Calculated properties

Task: estimate the DFT (r2SCAN) result for AgTeI (C2/m).
Answer: volume 33 Å3/atom

Q: What does B3LYP give for LaAlS3 (R-3c)?
A: The volume is 21 Å3/atom.

Q: What does DFT (r2SCAN) give for MnFe3Ni (R3m) (remark: doubtful)?
A: The volume is 12 Å3/atom.

Q: What does DFT-PBEsol give for CoSnO3 (cobalt metastannate) (R-3)?
A: The volume is 11 Å3/atom.

Task: estimate the DFT-PBEsol result for YScIr (Pnma).
Answer: volume 21 Å3/atom

Task: estimate the DFT (r2SCAN) result for Pb3SSe2 (P21/m).
Answer: volume 29 Å3/atom

Task: estimate the DFT-PBEsol result for InGa2B2P5 (R3m).
Answer: volume 17 Å3/atom

Q: What does DFT-PBEsol give for ZnCd3Hg4Te8 (Cm)?
A: The volume is 34 Å3/atom.

Task: estimate the hybrid DFT (HSE06) result for Mg6Zn3HgS2Te8 (Cm).
Answer: volume 30 Å3/atom

Task: estimate the PET-OMat-S (machine-learned potential) result for NiAl6 (R-3).
Answer: volume 15 Å3/atom

Q: What does DFT (r2SCAN) give for MgSc2N (P63/mmc)?
A: The volume is 18 Å3/atom.

Task: estimate the DFT (r2SCAN) result for CsCd4PAs2 (P4/mmm).
Answer: volume 27 Å3/atom

Q: What does DFT (LDA) give for HfPtS3Se (Pm)?
A: The volume is 20 Å3/atom.

Task: estimate the DFT (r2SCAN) result for Sc3RhCu2Al3 (P-62m).
Answer: volume 17 Å3/atom

Q: What does DFT-PBEsol give for Y2Zr2BiSb (Cmcm)?
A: The volume is 25 Å3/atom.

Q: What does DFT-PBEsol give for Rb2NiCl5 (I4mm)?
A: The volume is 28 Å3/atom.

Task: estimate the PET-OMat-S (machine-learned potential) result for Ti3W2Rh (P4/mmm).
Answer: volume 16 Å3/atom

Q: What does BEEF-vdW give for TaMoReSe6 (Cm)?
A: The volume is 23 Å3/atom.

Q: What does DFT-PBEsol give for Pt2AgAuGa4 (Pm)?
A: The volume is 16 Å3/atom.

Task: estimate the DFT (r2SCAN) result for Ta2Co3Ni3Al4 (I4/mmm).
Answer: volume 12 Å3/atom

Q: What does DFT-PBEsol give for Hf2Al (I4/mcm)?
A: The volume is 20 Å3/atom.

Task: estimate the DFT (r2SCAN) result for TlNbOF4 (C2).
Answer: volume 21 Å3/atom

Task: estimate the DFT-PBEsol result for RhPt4 (I4/m).
Answer: volume 15 Å3/atom

Task: estimate the r2SCAN+D3(BJ) result for YMoN3 (Pmc21).
Answer: volume 13 Å3/atom